First-principles data

gaseous tin dichloride (SnCl2), Cl atom (bonded to Sn; one of 2 alike), free molecule / r2SCAN+rVV10 / chlorine–tin bond length: 2.37 Å
bare Ir(111), Cl atom (in Cl3Sn; bonded to Sn, and to Ir of the surface; one of 3 alike) of reacted SnCl4 (split into Cl3Sn (on Ir) and Cl (on Ir)), coverage 0.98 per nm² / r2SCAN+rVV10 (remark: other products may be lower) / chlorine–tin bond length: 2.79 Å / chlorine–iridium bond distance to the surface: 2.39 Å / z coordinate relative to the highest non-hydrogen atom of the slab without adsorbate: 2.4 Å
pristine RuAl (110) facet, Cl atom (bonded to Sn) of intact adsorbed SnCl4, at a coverage of 1.00/nm² / r2SCAN+rVV10 (remark: partly dissociated, with a bond stretched by over 18%; at best metastable, as a reacted form is lower) / chlorine–tin bond length: 2.32 Å / z coordinate relative to the highest non-hydrogen atom of the slab without adsorbate: 4.8 Å